a free-standing (110) film of 6 cation layers cut from tetragonal (P42/nmc) Hf0.5Zr0.5O2, indexed on a 3.6 × 3.6 × 5.2 Å cell, Hf and Zr in alternate planes, with 1 × (O added as a peroxide) on each face per 26 Å² cell | r2SCAN+rVV10 (remark: not checked against measurements; it may have no barrier to the lower form; only metastable) | average cation Bader charge in cation layer 1 (counted from the surface with the higher vacuum level) 2.62 e | average cation Bader charge in cation layer 2 (counted from the surface with the higher vacuum level) 2.68 e | average cation Bader charge in cation layer 3 (counted from the surface with the higher vacuum level) 2.68 e | average cation Bader charge in cation layer 4 (counted from the surface with the higher vacuum level) 2.67 e | average cation Bader charge in cation layer 5 (counted from the surface with the higher vacuum level) 2.67 e | average cation Bader charge in cation layer 6 (counted from the surface with the higher vacuum level) 2.62 e
unsupported (001) nanosheet comprising 4 cationic layers of orthorhombic Pca21-HfO2, polar axis c, with 1 × (OH⁻ added on the positive face and H⁺ added on the negative face) per 26 Å² cell | r2SCAN+rVV10 (remark: not checked against measurements) | average Bader charge per cation in cation layer 1 from the P+ surface 2.62 e | average Bader charge per cation in cation layer 2 from the P+ surface 2.66 e | average Bader charge per cation in cation layer 3 from the P+ surface 2.66 e | average Bader charge per cation in cation layer 4 from the P+ surface 2.62 e
unsupported 7-cation-layer ZrO2 (110) slab cleaved from the cubic Fm-3m phase, bare, held to its symmetry | r2SCAN+rVV10 (remark: not checked against measurements; keeps its phase only while its symmetry is held) | cation Bader charge averaged over cation layer 1 on both sides (layer 1 = outermost) 2.62 e | cation Bader charge averaged over cation layer 2 on both sides (layer 1 = outermost) 2.69 e | cation Bader charge averaged over cation layer 3 on both sides (layer 1 = outermost) 2.71 e | cation Bader charge averaged over cation layer 4 on both sides (layer 1 = outermost) 2.71 e
a free-standing (100) film of 6 cation layers cut from brookite (Pbca) TiO2, indexed on a 9.2 × 5.4 × 5.1 Å cell, bare | r2SCAN+rVV10 (remark: not checked against measurements) | cation Bader charge averaged over cation layer 1 on both sides (layer 1 = outermost) 2.24 e | cation Bader charge averaged over cation layer 2 on both sides (layer 1 = outermost) 2.35 e | cation Bader charge averaged over cation layer 3 on both sides (layer 1 = outermost) 2.35 e
wurtzite GaN (0001) slab model (space group P63mc, 4 cation layers, no substrate), bare, faces named by its polarization as cut | r2SCAN+rVV10 (remark: not checked against measurements; the film left that phase as it relaxed, and what it became depends on the search) | average Bader charge per cation in cation layer 1 from the P+ surface 1.63 e | average Bader charge per cation in cation layer 2 from the P+ surface 1.66 e | average Bader charge per cation in cation layer 3 from the P+ surface 1.66 e | average Bader charge per cation in cation layer 4 from the P+ surface 1.63 e